compound	symmetry	method	result
Na3UPu2S6	C2/m, no. 12	r2SCAN	μ_U 2.45 μB; μ_Pu 4.82 μB
Ce3PuO8	Cmmm	r2SCAN	μ_Pu 3.58 μB